Calculated properties

According to r2SCAN, Sc4RhAgAu2 (R-3m) has a stiffness coefficient c11 of 166 GPa, a stiffness coefficient c12 of 94.5 GPa, a stiffness coefficient c13 of 83.7 GPa, a stiffness coefficient c33 of 178 GPa, a stiffness coefficient c44 of 23.5 GPa and a stiffness coefficient c14 of -4.7 GPa.